| Formula | Case | Theory | Remark | Result |
|---|---|---|---|---|
| OH* on N(CH3)2-precovered Mo(321), 3.6 N(CH3)2 nm⁻² | 1.11 nm² cell | RPBE//rev-vdW-DF2 | the same calculation in rev-vdW-DF2 missed its lab check on clean surfaces | formation energy ΔEf with respect to gaseous H2O and H2 -0.88 eV; adsorption energy penalty vs. the clean surface (positive = weaker binding) 0.57 eV |
| SiHCl2 adsorbed on Ni-terminated δ-Ni2Si(100) (axes b < a < c) precovered with 5.7 Cl per nm² | 1.05 nm² cell | rev-vdW-DF2 | this method missed its lab check on clean surfaces; the layer rearranges into a higher form than its reference, and a lower one may exist | E_f [HCl(g)/SiH4(g)/H2(g) reference] -2.79 eV; adsorption energy penalty vs. the clean surface (positive = weaker binding) 0.59 eV |
| N vacancy near the interface of Si3N4 on polar GaN surfaces | 1.8 Å into the amorphous Si3N4 from interface 2, the N face, (000-1), of GaN against Si3N4, at a site bonded to 3 Si, Fermi level at the VBM of GaN, against N2 molecules | r²SCAN | one site in one model; not checked against measurements | ΔEf, charge state +3 -0.12 eV; ΔEf, charge state +2 0.30 eV; ΔEf, charge state +1 1.35 eV; ΔEf, charge state 0 3.78 eV; ΔEf, charge state -1 5.04 eV |
| interstitial O near the monoclinic HfO2(001)/amorphous SiO2 interface | 5.5 Å into the amorphous SiO2 from interface 1, bonded to 1 O at charge +2, bonded to 2 Si at charge -2, Fermi level at the VBM of monoclinic HfO2, against O2 molecules | HSE06 | one site in one model; its depth differs with its charge; not checked against measurements | ΔEf, charge state +1 -0.52 eV |
| Me-amd adsorbed on Al-terminated Ni2Al3(10-11) | Me-amd: N,N'-dimethylacetamidinate | RPBE//rev-vdW-DF2 | the same calculation in rev-vdW-DF2 missed its lab check | E_f [CH4(g)/NH3(g)/H2(g) reference] 3.59 eV |
| O adatom on Rh(111) with a preadsorbed N,N′-dimethylacetamidinate coverage of 2.5 nm⁻² | 1.57 nm² cell, Me-amd: N,N'-dimethylacetamidinate | RPBE//rev-vdW-DF2 | the same calculation in rev-vdW-DF2 missed its lab check on clean surfaces | formation energy ΔEf with respect to gaseous H2O and H2 0.62 eV |
| substitutional nitrogen (N_O) near the interface in an amorphous Al2O3-on-InGaZnO4 stack, both layers amorphous | 0.6 Å into the amorphous InGaZnO4 from interface 2, at a site bonded to 1 Al + 1 Ga + 1 In, Fermi level at the VBM of amorphous InGaZnO4, against N2 molecules and O2 molecules | r²SCAN | one site in one model; not converged with the cell's size; not checked against measurements | ΔEf, charge state +1 3.68 eV |
| O vacancy near the interface of HfO2/SiO2 on Si(001) (model 2) | 0.3 Å into the amorphous HfO2 from interface 3, the second interface of SiO2 with HfO2, at a site bonded to 3 Hf, Fermi level at the VBM of Si, against O2 molecules | HSE06 | one site in one model; the defect moves or rebonds away from this site; not converged with the cell's size; a lower structure may be missing; not checked against measurements | ΔEf, charge state +2 2.85 eV |
| AlHCl on aluminum-terminated D0₂₃-structured ZrAl3(110) | - | r2SCAN+rVV10//rev-vdW-DF2 | the same calculation in rev-vdW-DF2 missed its lab check | formation energy with respect to solid Al and gas-phase HCl -1.94 eV |
| CH2 on the dmpd-covered Ru(0001) surface (1.3 dmpd nm⁻²) | 1.59 nm² cell, dmpd: 2,4-dimethylpentadienyl | rev-vdW-DF2 | this method missed its lab check on clean surfaces | formation energy ΔEf with respect to gaseous CH4 and H2 0.43 eV |
| interstitial O near the interface of amorphous Al2O3 on amorphous In3GaZn2O8 | 2.7 Å into the amorphous In3GaZn2O8 from interface 1, bonded to 1 In + 1 O + 1 Zn at charge +1, bonded to 2 Ga + 1 In at charge -2, Fermi level at the VBM of amorphous In3GaZn2O8, against O2 molecules | HSE06 | one site in one model; not checked against measurements | ΔEf, charge state -1 3.29 eV |
| BH2* on B-precovered Ir(211), 3.7 B nm⁻² | 1.09 nm² cell | optB88-vdW//rev-vdW-DF2 | the same calculation in rev-vdW-DF2 missed its lab check on clean surfaces; an adsorbed state may be short-lived | formation energy ΔEf with respect to gaseous BH3 and H2 -2.00 eV; adsorption energy penalty vs. the clean surface (positive = weaker binding) 0.22 eV |
| substitutional indium (In_Si) near the interface in an amorphous SiO2-on-InGaZnO4 stack, both layers amorphous | 2.1 Å into the amorphous SiO2 from interface 1, at a site bonded to 4 O, Fermi level at the VBM of amorphous InGaZnO4, against tetragonal In and Si | HISS | one site in one model; includes a wider rearrangement of the stack; not converged with the cell's size; its depth differs with its charge; a hybrid's energy for a metal is a doubtful reference; not checked against measurements | ΔEf, charge state +1 5.93 eV |
| CH2C adsorbed on Al-terminated Al3Ti(110) precovered with 10.7 C per nm² | 1.4 nm² cell | RPBE//rev-vdW-DF2 | the same calculation in rev-vdW-DF2 missed its lab check on clean surfaces; the surface itself rearranges; the layer rearranges into a lower form than its reference; the layer has a lower arrangement that the search missed; may include a further rebuilding of the surface | formation energy ΔEf with respect to gaseous CH4 and H2 2.34 eV |
| Si vacancy near the SiO2/Si0.75Ge0.25(110) interface (Si0.75Ge0.25 strained to Si) | 8.5 Å into the Si0.75Ge0.25 from interface 2, at a site bonded to 1 Ge + 3 Si, Fermi level at the VBM of Si0.75Ge0.25, against Si | HSE06 | one site in one model; not checked against measurements | ΔEf, charge state -1 4.14 eV |
| Ga vacancy near the Al2O3/Ga-terminated GaAs(001) interface | 9.0 Å into the GaAs from interface 2, the lower cation-terminated (001) face of GaAs against Al2O3, at a site bonded to 4 As, Fermi level at the VBM of GaAs, against α-Ga | r²SCAN | one site in one model; not checked against measurements | ΔEf, charge state -1 3.76 eV; ΔEf, charge state -2 3.97 eV; ΔEf, charge state -3 4.55 eV |